Simulation summary

Within DFT (r2SCAN), EuRu2Si2 (space group #139) is found to have a computed E_g of 0.00 eV.
Within DFT (r2SCAN), TlRuO3 (space group #167) is found to have a volume per atom of 16.7 Å³ per atom.